Computed values

formula	case	functional	remark	result
amorphous indium zinc oxide with an atomic In:Zn ratio of 1:3	Zn atom (bonded to 4 O; 3.64 Å from the defect) at an O vacancy (charge +2; the missing O was bonded to 4 Zn; nearest metals Zn at 1.9 Å, Zn at 2.1 Å, Zn at 2.4 Å, Zn at 2.9 Å and Zn at 2.9 Å)	r²SCAN	such values missed their lab check; a learned potential made the glass	quadrupole coupling C_Q of ⁶⁷Zn -19.0 MHz; field-gradient asymmetry η 0.71
amorphous In-Ga-Zn-O (In:Ga:Zn = 1:1:4)	Zn atom (bonded to 4 O; 2.98 Å from the defect) at interstitial H (charge -1; as a hydroxyl; nearest metals Ga at 2.5 Å, Zn at 2.6 Å, Zn at 2.6 Å, Zn at 2.9 Å and Ga at 2.9 Å)	LAK on r2SCAN geometries	such values missed their lab check; a learned potential made the glass; it may ionize in a larger cell; metals trap two of the electrons, and in HSE06 such forms are almost never as stable as charge +1	quadrupole coupling C_Q of ⁶⁷Zn 15.4 MHz
amorphous In-Zn oxide (In:Zn = 1:5)	Zn atom (neighbours O at 1.93, 1.98, 2.02 and 2.40 Å; nearest metal Zn at 2.98 Å; 2.41 Å from the defect) at interstitial H (charge +1; as a hydroxyl; nearest metals Zn at 2.3 Å, Zn at 2.4 Å, Zn at 2.5 Å, Zn at 2.6 Å and Zn at 3.1 Å)	HSE06 on r2SCAN geometries	such values missed their lab check; a learned potential made the glass	quadrupole coupling C_Q of ⁶⁷Zn 32.2 MHz; field-gradient asymmetry η 0.67
amorphous In-Ga-Zn-O (In:Ga:Zn = 2:1:3)	Zn atom (bonded to 4 O; 3.83 Å from the defect) at interstitial H (charge -1; as H on metal; nearest metals In at 1.9 Å, In at 2.0 Å, In at 3.0 Å, Zn at 3.5 Å and Zn at 3.6 Å)	HSE06 on r2SCAN geometries	such values missed their lab check; a learned potential made the glass; usually not the lowest form at this charge; includes a lasting rearrangement of the glass	quadrupole coupling C_Q of ⁶⁷Zn 40.1 MHz
amorphous gallium zinc oxide with an atomic Ga:Zn ratio of 1:2	Zn atom (bonded to 5 O at 1.94 to 2.10 Å), non-defective cell, melt-quench realization 3	HSE06 on r2SCAN geometries	such values missed their lab check; a learned potential made the glass	quadrupole coupling C_Q of ⁶⁷Zn 14.7 MHz
amorphous gallium zinc oxide with an atomic Ga:Zn ratio of 1:5	Zn atom (bonded to 4 O; to 5 O without the defect; 2.02 Å from the defect) at an O vacancy (charge +2; the missing O was bonded to 4 Zn; nearest metals Zn at 1.9 Å, Zn at 2.0 Å, Zn at 2.3 Å, Zn at 2.4 Å and Ga at 2.9 Å)	LAK on r2SCAN geometries	such values missed their lab check; a learned potential made the glass	quadrupole coupling C_Q of ⁶⁷Zn -22.5 MHz
amorphous In-Ga-Zn-O (In:Ga:Zn = 2:1:2)	Zn atom (bonded to 4 O; 3.31 Å from the defect) at interstitial H (charge +1; as a hydroxyl; nearest metals Zn at 2.5 Å, Ga at 2.5 Å, Zn at 2.5 Å, In at 2.7 Å and In at 2.7 Å)	LAK on r2SCAN geometries	such values missed their lab check; a learned potential made the glass; includes a lasting rearrangement of the glass	quadrupole coupling C_Q of ⁶⁷Zn 22.5 MHz
amorphous Ga-Zn oxide (Ga:Zn = 2:1)	Zn atom (bonded to 4 O; 3.76 Å from the defect) at an O vacancy (charge 0; the missing O was bonded to 2 Ga and 2 Zn; nearest metals Zn at 2.1 Å, Ga at 2.2 Å, Ga at 2.2 Å, Zn at 2.3 Å and Ga at 3.5 Å)	HSE06 on r2SCAN geometries	such values missed their lab check; a learned potential made the glass	quadrupole coupling C_Q of ⁶⁷Zn -24.4 MHz